First-principles data

Task: estimate the r2SCAN+D3(BJ) result for a Ge atom occupying an As lattice site (next to 3 Al and 1 In) in Al2 As3 In1 in C222 (substituted fraction x = 1/12).
Answer: computed widest DOS gap near the Fermi level EF 1.354 eV and computed HOMO-LUMO gap 0.000 eV

Q: What does LDA (VWN) give for the (110) ordered In0.5Ga0.5 surface in Pm-3m (7.5 Å slab)?
A: The D(E) averaged from about 0.2 eV below to about 0.2 eV above EF is 0.469 states/eV per atom.